## Ca2MoO5 (P21/c), no spin
DFT (r2SCAN) results
density: 3.71 g/cm³
cohesive energy: 5.86 eV/atom

## Zr<sub>2</sub>Mn<sub>2</sub>Rh<sub>6</sub>Ga<sub>3</sub>Sn (R3m, rhombohedral)
DFT (r2SCAN) results
density: 9.55 g/cm³
cohesive energy: 5.15 eV/atom
states at Fermi level: 0.404 per eV per atom